First-principles data

HfO₂PbS (space group No. 123), P = 5 GPa | PBEsol | relative change in volume ΔV/V0: -3.680 %